Compound; Space group; System; Theory; Remark; Result; experimental value
Fe2NiP; I-4; (110) surface, 12.5 Å film; PBEsol+DMFT; -; "maximum PM-phase persistent d-shell moment 2.202 μB; largest instantaneous d-shell magnetic moment 2.564 μB"; -
Fr2AgAuCl6; I4/mmm; (100) surface, 10.9 Å film; HISS; -; ionization energy 7.43 eV; -
TiS3; P2_1/m; bismuth-on-titanium substitution (Bi_Ti), site fraction 1/8; B3PW91; doubtful: a hybrid seldom loses a moment, so this one has probably kept a false state from its start; "calculated maximum gap around the Fermi energy 1.292 eV; calculated highest occupied to lowest unoccupied eigenvalue gap 0.000 eV; net spin magnetisation per cell 0.000 μB; largest local spin magnetic moment μ_spin 0.000 μB"; undoped TiS3 (P21/m): band gap 1.3 eV
CdZn4Se4Te; Imm2; -; r2SCAN meta-GGA; -; volume 25.0 A^3/atom; -
ordered BiI0.5Br2.5; P1; -; r2SCAN+D3(BJ); doubtful; direction-averaged hole mass m_h (harmonic mean) 1.559 m0; -
RhPdZnAl; P4mm; -; PET-MAD-S 1.6 (machine-learned potential); without LO-TO splitting; maximum zone-center phonon frequency (no LO-TO splitting) 330 cm⁻¹; -
ZrTiSn; P4/nmm; (101)-oriented surface, 10.6 Å thick film; HSE06 hybrid DFT; -; D(E) averaged from about 0.2 eV below to about 0.2 eV above E_F 0.720 states/eV per atom; -
CrAlSe3; P2_1/m; two-dimensional (2D) nanosheet, thickness 1 layer; DFT-LDA; -; CBM effective mass 0.70 m0; -
Ni3Fe; P4/mmm; (110)-oriented surface, 5.2 Å thick film; HSE12s; -; net magnetization 1.60 μB/atom; -
Sc4NS; C2/m; carbon-on-sulfur substitution (C_S), site fraction 1/6; HSE06 hybrid DFT; -; D(E) averaged from about 0.4 eV below to about 0.4 eV above E_F 0.451 states/eV per atom; -
V7Pt; I4/mmm; (100)-oriented surface, 8.4 Å thick film; TASK; -; D(E) averaged from about 0.2 eV below to about 0.2 eV above E_F 0.940 states/eV per atom; -
Sr2AgZn; P4/mmm; -; DFT-LDA; -; "D(E) averaged from about 0.2 eV below to about 0.2 eV above E_F 0.747 states/eV per atom; ⟨v_F⟩ 5.265 10⁵ m/s"; -
hcp Sn; P63/mmc; (11-20) surface, 10.1 Å film; r2SCAN meta-GGA; -; calculated VBM–CBM gap 0.00 eV; bulk Sn (α (gray tin)): band gap 0.0 eV
Ca2MnO4; -; (010) film, about 14 Å thick (on the ordered crystal's own axes); r2SCAN meta-GGA; -; calculated VBM–CBM gap 1.66 eV; -
Na2LiAu3; P6_3/mmc; silver-on-sodium substitution (Ag_Na), site fraction 1/12; r2SCAN+SOC; doubtful: it includes the strain energy of another functional's geometry; energy of substitution 0.65 eV; -
Sc3CoCu2; Cmmm; (010)-oriented surface, 13.4 Å thick film; HSE12s; doubtful; largest local spin magnetic moment μ_spin 1.759 μB; -
ZrPd3Ge2; Pmc2_1; hafnium-on-zirconium substitution (Hf_Zr), site fraction 1/4; HSE06 hybrid DFT; -; energy of substitution 0.23 eV; -
RhPtGe2; Pmn2_1; -; r2SCAN+rVV10; -; D(E) averaged from about 0.4 eV below to about 0.4 eV above E_F 0.212 states/eV per atom; -
ScPtAgZn; F-43m; (110) surface, 9.0 Å film; DFT-LDA; -; work function 4.04 eV; -
Li4SrAs2; R-3m; -; HISS; -; CBM effective mass 0.38 m0; -
Sc3CoIn3Ge2; P-62m; -; SevenNet-0 (machine-learned potential); -; enthalpy of formation -0.49 eV/atom; -
α-cristobalite SiO2; P4_12_12; niobium-on-silicon substitution (Nb_Si), x_Nb = 6.25%; HSE06 hybrid DFT; -; "net spin magnetisation per cell 1 μB; largest local spin magnetic moment μ_spin 0.518 μB"; -
Ni3Sb; Pm-3n; lead-on-antimony substitution (Pb_Sb), site fraction 1/8; DFT (PBEsol); -; energy of substitution 1.46 eV; -
Sc6ZrS8; Fm-3m; neutral nitrogen at an interstitial site (N_i), 30-atom supercell, referenced to the pure elements; MS0; doubtful: it includes the strain energy of another functional's geometry; formation energy E_f 1.37 eV; -